Formula	Space group	Functional	Result	measured
HgPdF4	I4/mcm	r2SCAN meta-GGA	density 7.69 g/cc; E_compound − E_competing phases 17 meV per atom; cohesive energy Ec 2.84 eV/atom	-
Mn2VReO6	P21/c	r2SCAN meta-GGA	density 7.11 g/cc; cohesive energy Ec 5.58 eV/atom; electronic DOS g(EF) 0.03 per eV per atom	-
PdSe	P42/m	r2SCAN meta-GGA	density 7.68 g/cc; cohesive energy Ec 3.70 eV/atom; electronic DOS g(EF) 0.05 per eV per atom	density = 7.8 g/cm³
Sr2SiSe4	Pnma	HSEsol	calculated Eg 3.36 eV	-